Simulation summary

When beta-Ge₃N₄ (P6₃/m) (input structure in space group P63/m) is calculated with PET-MAD-S 1.6 (machine-learned potential), the volume is 12 Å³ per atom.

When matlockite-type CaClF ((100) plane strained biaxially by +1.2%) is calculated with r2SCAN meta-GGA, the calculated smallest direct gap is 6.305 eV.

When TaTi (Cmmm) (uniaxial strain ε = +1.2% along [100]) is calculated with GGA-PBE (remark: without LO-TO splitting), the highest zone-center phonon frequency is 174 cm⁻¹.

We ran HSEsol on O₆Pb₂ScV (Amm2) (constrained to the Pb₂ScNbO₆ lattice) and found that its calculated band gap is 3.2 eV.

We ran HSE06@PBE on AgO₃Ta (R3̄c) (+4.5% strain along [11̄00], no Poisson relaxation) and found that its calculated smallest direct gap is 3.760 eV.

We ran GGA-PBE on ordered W₀.₅Mo₀.₅Ru₃ (P6̄m2) ((0001) plane strained biaxially by +2%) and found that its density of states within about 0.2 eV of the Fermi level is 1.049 states/eV per atom.

We ran HSE06 hybrid DFT on ordered Sc₀.₅In₀.₅N (P4/mmm) and found that its calculated band gap is 1.7 eV.

We ran GGA-PBE on AlInSe₃ (P6₃/mmc) (remark: doubtful: it includes the strain energy of another functional's geometry) and found that its formation energy is -0.5 eV per atom.